{"formula": "CuPtPS2", "sg": "Cmc21", "case": "at 600 K", "xc": "r²SCAN", "third- to second-order force ratio F_3/F_2 in percent at classical thermal displacements": 20, "percent of heat-carrying phonon scattering due to four-phonon processes": 18, "percentage of lattice thermal conductivity from wave-like tunnelling": 2}
{"formula": "Zr3WN6", "sg": "No. 36", "case": "absolute temperature 300 K", "xc": "r²SCAN", "third- to second-order force ratio F_3/F_2 in percent at classical thermal displacements": 13, "percent of heat-carrying phonon scattering due to four-phonon processes": 3, "percentage of lattice thermal conductivity from wave-like tunnelling": 6}